According to GLLB-SC, Sr2F3Cl in R3m has a CBM effective mass of 0.54 m0.
According to DFT (PBE), ordered Mg0.8Cd0.2S in R3m has a CBM effective mass of 0.25 m0.
According to PW91, ScInAl2O6 in R3 has a CBM effective mass of 0.43 m0.
At the DFT (PBE) level, Cs2InBiBr4Cl2 in I4/mmm shows a CBM effective mass of 0.19 m0.